Relaxed structures from a DFT study of these cases:
- bulk polar (Pca21) Hf0.5Zr0.5O2; ordered alloy, stress-free
- bulk fcc Pt; stress-free
- a shorted capacitor of polar (Pca21) Hf0.5Zr0.5O2 (111) between Pt(111) electrodes; 6 cation planes thick, ordered alloy, fcc Pt strained to fit the film, abrupt single-domain model

They can include metastable forms, forms that only their symmetry keeps from distorting, and reference structures, such as a clean host or a free molecule. Many lattices were held, and may come from another functional. Learned potentials proposed many of the starting structures, and made any amorphous part.

A periodic stack of film and electrode (12 Hf, 50 O, 35 Pt and 12 Zr atoms), relaxed in r2SCAN+rVV10 with its third lattice vector free:
109
Lattice="-3.4862 6.227 0 -7.2698 0 0 -0.9355 2.9453 30.334" pbc="T T T"
Zr -5.428 2.919 0.038
Zr -7.618 5.953 0.032
Hf -1.927 2.98 0.189
O -3.662 1.739 0.519
O -9.304 5.053 0.938
O -7.241 2.779 0.978
O -4.374 6.373 1.689
O -4.833 3.471 1.952
O -7.079 5.948 2.104
O -2.113 2.937 2.308
O -5.725 0.912 2.732
Hf -3.783 1.758 2.807
Zr -7.532 1.834 2.927
Zr -8.926 5.002 3.041
Hf -5.417 5.084 3.122
O -7.165 3.842 3.519
O -2.006 0.921 3.816
O -3.484 4.859 3.883
O -4.366 2.28 4.645
O -8.301 5.606 4.945
O -7.074 1.84 5.064
O -5.595 5.059 5.238
O -1.941 3.044 5.63
Hf -7.265 3.875 5.768
Zr -3.761 3.944 5.882
Zr -1.65 0.908 5.966
Hf -5.414 0.985 6.07
O -3.386 5.956 6.455
O -3.465 0.793 6.837
O -5.495 3.053 6.782
O -7.877 4.42 7.591
O -1.005 1.523 7.865
O -3.287 3.946 7.999
O -5.588 0.951 8.184
O -5.415 5.173 8.542
Hf -3.481 5.992 8.693
Zr -7.243 6.057 8.819
Zr -5.113 3.018 8.925
Hf -1.634 3.106 9.016
O -3.358 1.848 9.418
O -9.001 5.168 9.746
O -6.947 2.999 9.779
O -4.118 6.6 10.498
O -4.421 3.714 10.775
O -6.743 6.029 10.892
O -1.789 3.063 11.135
O -5.408 1.165 11.275
Hf -3.49 1.841 11.644
Zr -7.198 1.982 11.699
Zr -8.577 5.118 11.862
Hf -5.067 5.256 11.924
O -6.723 4.005 12.393
O -3.146 5.313 12.715
O -5.176 7.344 12.704
O -7.697 6.307 13.328
O -4.128 2.71 13.373
O -6.656 1.888 13.78
O -8.774 3.748 13.873
O -5.17 5.257 14.165
Hf -6.843 4.024 14.541
Zr -3.329 4.13 14.606
Zr -4.606 7.287 14.696
Hf -8.394 7.355 14.832
O -10.177 6.153 15.371
O -2.969 1.801 15.542
O -5.133 3.209 15.651
O -7.534 5.538 15.749
O -7.692 2.608 15.902
Pt -3.13 1.719 17.666
Pt -5.2 3.488 17.697
Pt -7.238 5.294 17.728
Pt -2.609 4.386 17.796
Pt -4.61 6.161 17.792
Pt -9.314 6.995 17.809
Pt -7.819 2.628 17.857
Pt -6.149 4.445 20.047
Pt -4.126 2.662 20.082
Pt -5.604 7.119 20.135
Pt -8.775 3.544 20.17
Pt -8.205 6.21 20.174
Pt -10.236 7.997 20.194
Pt -3.549 5.332 20.259
Pt -7.738 2.711 22.526
Pt -5.108 3.588 22.482
Pt -7.136 5.365 22.483
Pt -6.563 8.042 22.502
Pt -2.51 4.496 22.608
Pt -4.534 6.264 22.604
Pt -9.173 7.148 22.551
Pt -6.089 4.528 24.845
Pt -4.039 2.749 24.892
Pt -8.702 3.651 24.901
Pt -8.124 6.317 24.911
Pt -5.504 7.2 24.936
Pt -10.145 8.083 24.882
Pt -3.486 5.418 25.068
Pt -7.582 2.841 27.24
Pt -4.996 3.678 27.326
Pt -7.001 5.467 27.289
Pt -9.045 7.228 27.25
Pt -6.453 8.121 27.324
Pt -2.392 4.544 27.373
Pt -4.401 6.361 27.417
O -9.099 7.225 29.246
O -2.239 4.307 29.423
O -4.513 6.85 29.528
O -6.793 3.848 29.802
O -6.684 7.996 29.996
Hf -4.72 8.88 30.186

A periodic stack of film and electrode (12 Hf, 50 O, 35 Pt and 12 Zr atoms), relaxed in r2SCAN+rVV10 with its third lattice vector free:
109
Lattice="-3.4862 6.227 0 -7.2698 0 0 1.0728 -2.9975 30.4608" pbc="T T T"
Hf -8.962 3.347 0.107
O -3.405 2.07 0.538
O -7.01 3.089 0.924
O -8.941 5.399 0.882
O -0.555 0.442 1.705
O -4.639 3.749 2.012
O -3.325 0.095 2.138
O -9.137 3.301 2.263
Hf -3.516 2.104 2.748
O -5.469 1.235 2.801
Zr -7.25 2.202 2.832
Zr -8.657 5.352 2.959
Hf -5.149 5.423 3.041
O -6.943 4.194 3.516
O -1.685 1.301 3.796
O -3.207 5.157 3.885
O -4.047 2.568 4.673
O -4.606 -0.332 4.991
O -6.802 2.207 5.086
O -5.342 5.407 5.185
O -8.942 3.362 5.731
Hf -6.996 4.222 5.713
Zr -3.477 4.294 5.801
Zr -1.386 1.244 5.888
Hf -5.138 1.325 6.006
O -6.949 0.081 6.464
O -5.193 3.429 6.765
O -3.188 1.063 6.85
O -7.543 4.696 7.633
O -8.073 1.803 7.931
O -3.015 4.317 8.029
O -5.333 1.298 8.15
O -1.669 -0.738 8.655
Hf -7 0.114 8.659
Zr -3.475 0.182 8.765
Zr -4.867 3.371 8.848
Hf -8.62 3.447 8.955
O -3.154 2.198 9.419
O -5.205 -0.683 9.733
O -6.669 3.193 9.813
O -7.567 0.602 10.583
O -4.252 3.964 10.833
O -3.009 0.184 10.979
O -8.805 3.42 11.115
O -5.155 1.372 11.622
Hf -3.215 2.234 11.584
Zr -6.981 2.285 11.703
Zr -4.854 -0.755 11.81
Hf -1.326 -0.679 11.947
O -6.582 4.306 12.395
O -1.471 1.435 12.701
O -6.647 -0.837 12.799
O -3.899 2.889 13.39
O -4.135 -0.119 13.776
O -6.565 2.287 13.887
O -1.501 -0.654 14.144
O -8.594 3.611 14.461
Hf -6.698 4.359 14.544
Hf -4.849 1.465 14.73
Zr -3.197 4.35 14.734
Zr -8.304 1.368 14.758
O -6.486 0.226 15.328
O -2.932 1.781 15.453
O -5.033 3.465 15.547
Pt -3.777 -1.168 17.253
Pt -5.827 0.577 17.396
Pt -7.852 2.422 17.435
Pt -3.189 1.502 17.489
Pt -9.875 4.207 17.537
Pt -1.181 -0.249 17.56
Pt -5.265 3.309 17.588
Pt -4.274 0.493 19.713
Pt -8.317 4.06 19.847
Pt -2.235 -1.273 19.903
Pt -6.887 -0.399 19.94
Pt -1.622 1.401 19.884
Pt -6.284 2.272 19.869
Pt -3.675 3.17 19.906
Pt -5.226 -0.53 22.153
Pt -2.629 0.353 22.159
Pt -4.657 2.144 22.207
Pt -9.319 3.035 22.191
Pt -6.68 3.883 22.193
Pt -7.294 1.205 22.268
Pt -0.62 -1.434 22.384
Pt -3.523 -0.745 24.452
Pt -5.577 1.081 24.51
Pt -2.961 1.925 24.489
Pt -7.61 2.838 24.512
Pt -6.147 -1.599 24.587
Pt -0.892 0.221 24.844
Pt -1.391 -2.445 24.878
Pt -3.36 -2.47 26.8
Pt -2.614 0.259 26.843
Pt -5.397 -0.711 26.891
Pt -4.703 2.047 26.898
Pt -9.367 2.89 26.968
Pt -7.32 1.143 27.233
Pt -0.582 -1.576 27.566
O -4.26 0.452 28.177
O -2.367 -1.964 28.47
O -6.875 1.556 29.167
O 0.012 -1.326 29.478
O -2.27 1.297 29.776
O -4.57 -1.744 29.902
Hf -6.208 -2.963 30.294
O -4.442 2.387 30.281
Zr -2.76 -2.92 30.354
Zr -4.074 0.261 30.409
